LAK on r²SCAN geometries gives a Ga atom (bonded to 4 O; 2.65 Å from the defect) at interstitial H (charge -1; as H on metal; nearest metals Ga at 1.7 Å, Zn at 1.9 Å, Ga at 2.4 Å, Ga at 2.6 Å and Ga at 3.2 Å) in amorphous InGaZnO4 generated with a cooling rate of 3 K/ps (remark: such values missed their lab check; a learned potential made the glass; usually not the lowest form at this charge) a ⁷¹Ga C_Q of 18.3 MHz.
LAK on r²SCAN geometries gives a Ga atom (bonded to 5 O; 2.41 Å from the defect) at an O vacancy (charge 0; the missing O was bonded to 3 Ga; nearest metals Ga at 1.3 Å, Ga at 1.7 Å, Ga at 2.4 Å, Ga at 3.3 Å and Ga at 3.7 Å) in amorphous form of Ga2O3 (remark: such values missed their lab check; a learned potential made the glass) a ⁷¹Ga C_Q of 11.4 MHz.
LAK on r²SCAN geometries predicts that a Ga atom (bonded to 4 O at 1.82 to 1.94 Å) in a-InGaZnO (In:Ga:Zn = 1:2:1) (quenched, defect-free, sample ID 1) (remark: such values missed their lab check; a learned potential made the glass; the sign means little, as η is near 1) has a ⁷¹Ga C_Q of 22.8 MHz.
HSE06 on r²SCAN geometries gives a Ga atom (bonded to 5 O at 1.84 to 2.08 Å) in a-InGaZnO (In:Ga:Zn = 2:3:1) (quenched, defect-free, sample ID 2) (remark: such values missed their lab check; a learned potential made the glass) a ⁷¹Ga C_Q of -16.6 MHz.
HSE06 on r²SCAN geometries gives a Ga atom (bonded to 4 O; 3.71 Å from the defect) at an O vacancy (charge 0; the missing O was bonded to 1 In, 1 Ga and 2 Zn; nearest metals Ga at 1.7 Å, Zn at 1.9 Å, Zn at 2.0 Å, In at 2.9 Å and Ga at 3.2 Å) in a-InGaZnO (In:Ga:Zn = 4:2:3) (remark: such values missed their lab check; a learned potential made the glass) a ⁷¹Ga C_Q of -8.4 MHz.
r²SCAN with semicore states gives a Ga atom (bonded to 5 O at 1.88 to 2.04 Å) in amorphous In-Ga-Zn oxide (In:Ga:Zn = 1:3:2) (defect-free, quenched sample 7) (remark: such values missed their lab check; a learned potential made the glass) a ⁷¹Ga C_Q of -19.9 MHz.
LAK on r²SCAN geometries predicts that a Ga atom (bonded to 4 O; 3.46 Å from the defect) at interstitial H (charge -1; as H on metal; nearest metals Ga at 1.8 Å, In at 2.0 Å, In at 2.7 Å, In at 3.1 Å and In at 3.4 Å) in non-crystalline In-Ga oxide of metal composition In:Ga = 1:1 (remark: such values missed their lab check; a learned potential made the glass; usually not the lowest form at this charge; includes a lasting rearrangement of the glass) has a ⁷¹Ga C_Q of 16.0 MHz.
HSE06 on r²SCAN geometries predicts that a Ga atom (bonded to 4 O; 3.02 Å from the defect) at an O vacancy (charge 0; the missing O was bonded to 1 In, 1 Ga and 2 Zn; nearest metals In at 1.4 Å, Zn at 1.8 Å, Zn at 2.6 Å, Ga at 3.0 Å and Ga at 3.6 Å) in a-InGaZnO (In:Ga:Zn = 3:1:2) (remark: such values missed their lab check; a learned potential made the glass) has a ⁷¹Ga C_Q of -18.5 MHz.